First-principles data

[r²SCAN] 4H hexagonal elemental silver, Pt_Ag (site 2 of 2), 6.25% Pt doping: lattice constant a = 2.900 Å, lattice constant c = 9.435 Å, mean distance from the doped site to its 12 nearest neighbours = 2.887 Å, change in volume per atom = -0.972 %
[PBEsol] Zr2N (space group P42/mnm): lattice constant a = 5.371 Å, lattice constant c = 3.276 Å, density = 6.905 g/cm³, mean distance to the nearest neighbour = 2.250 Å, shortest distance between two atoms = 2.250 Å
[rev-vdW-DF2] WTaTe4 (space group P-6m2), substitutional vanadium on the Ta site, 1-in-4 replacement: lattice constant a = 3.594 Å, lattice constant c = 13.98 Å, mean distance from the doped site to its 6 nearest neighbours = 2.750 Å, change in volume per atom = -0.514 %
[PBE+D3(BJ)] Bi3Se4 (space group R-3m), P_Se (6-fold site), 6.25% P doping: lattice constant a = 4.268 Å, lattice constant c = 37.40 Å, mean distance from the doped site to its 6 nearest neighbours = 2.950 Å, change in volume per atom = -0.806 %